Computed values

amorphous In-Ga oxide (In:Ga = 1:1), In atom (bonded to 6 O at 2.10 to 2.34 Å), defect-free, quenched sample 7 | r²SCAN (remark: such values missed their lab check, which had only other elements; a learned potential made the glass; the sign means little, as η is near 1) | quadrupole coupling C_Q of ¹¹⁵In -151 MHz | field-gradient asymmetry η 0.96
monoclinic gallium oxide, complex formed by substitutional Li on the Ga site and substitutional Al on the Ga site (Li$_{\mathrm{Ga}}$–Al$_{\mathrm{Ga}}$), charge -1, spin 1/2, on the Ga site with 4 O at a mean 1.84 Å and the Ga site with 6 O at a mean 2.00 Å, about C1 symmetry, nucleus: Ga with 6 O at 1.93 to 2.09 Å, 2.01 Å from the atom with the most spin | HSE06 (remark: the isotropic part lacks core polarization) | isotropic ⁶⁹Ga hyperfine coupling a -67.3 MHz | axial ⁶⁹Ga hyperfine coupling b (A∥ = a + 2b) -0.91 MHz